F-segregated Rh(111)/wz-AlN(000-1) coincidence interface, N-terminated, one solute atom per 0.75 nm², matched at 4:3 surface cells, rotated by 30°, AlN strained by -0.1% and -0.1% by r²SCAN (remark: this method missed its lab check; an idealized interface, with no sites tried inside the AlN; a lower, rearranged form isn't counted; a lower, rearranged form on a fracture surface isn't counted; includes a transfer of charge that parted faces wouldn't have) → Δ(2γ_int) per solute atom in the Rice-Wang model, solute on the AlN fracture surface (negative = embrittling) -1.65 eV, solute effect on work of separation, ΔW_sep per unit area, solute on the AlN cleavage surface -0.35 J m⁻²
bare monoclinic HfO2(-111), C atom (bonded to 2 H, C and Ga; C-C 1.53 Å, C-Ga 1.98 Å) of intact adsorbed GaEt3, coverage 0.76 per nm² by r²SCAN ΔSCF on r²SCAN+rVV10 geometries (remark: not checked against measurements) → core-level C 1s binding-energy shift (relative to C bonded to 2 H, C and Ga in gaseous GaEt3) -1.14 eV, initial-state part of the C 1s shift (relative to C bonded to 2 H, C and Ga in gaseous GaEt3) -0.16 eV, final-state (screening) part of the C 1s shift (relative to C bonded to 2 H, C and Ga in gaseous GaEt3) -0.98 eV
gaseous WF5(OSiMe3)⁺, doublet, cation of: pentafluoro(trimethylsiloxo)tungsten by ωB97X-D3(BJ) → charge on the W atom from Hirshfeld population analysis (HPA) 1.02 e, least positive Hirshfeld partial charge among the fluorine atoms -0.17 e, most positive Hirshfeld charge on a single F atom -0.12 e, Hirshfeld charge on the trimethylsiloxo ligand 0.72 e, Hirshfeld spin density on W 0.01, Hirshfeld spin density on each fluorine atom 0.00
Pd₅Al₃ in Pbam by rev-vdW-DF2 → V/N 14 Å3/atom